Crystal; Symmetry; Functional; Result
orthorhombic CaLaNi; No. 71; r2SCAN+rVV10; "site-resolved magnetic moment (La) 0.05 Bohr magnetons; site-resolved magnetic moment (Ni) 0.11 Bohr magnetons"
Ti2Co3Ge; P63/mmc; DFT (r2SCAN); "site-resolved magnetic moment (Ti) -0.22 Bohr magnetons; site-resolved magnetic moment (Co) 0.39 Bohr magnetons"
tetragonal CoIr₅Ga₄; No. 123; DFT (r2SCAN); site-resolved magnetic moment (Co) 2.15 Bohr magnetons
cubic PtZr₆Cl₁₅; No. 229; r2SCAN+rVV10; "site-resolved magnetic moment (Pt) 0.06 Bohr magnetons; site-resolved magnetic moment (Zr) 0.09 Bohr magnetons"
trigonal Rb₃LiZn₂F₉; No. 164; DFT (r2SCAN); site-resolved magnetic moment (Zn) 0.16 Bohr magnetons
monoclinic Ca₄RhSb; No. 15; DFT (r2SCAN); site-resolved magnetic moment (Rh) 0.06 Bohr magnetons
SrCa2LaCo; P4/mmm; DFT (r2SCAN); "site-resolved magnetic moment (Sr) 0.07 Bohr magnetons; site-resolved magnetic moment (Ca) -0.04 Bohr magnetons; site-resolved magnetic moment (La) -0.11 Bohr magnetons; site-resolved magnetic moment (Co) 1.02 Bohr magnetons"
U2ReSi3; P63/mmc; DFT (r2SCAN); "site-resolved magnetic moment (U) 1.17 Bohr magnetons; site-resolved magnetic moment (Re) -0.11 Bohr magnetons"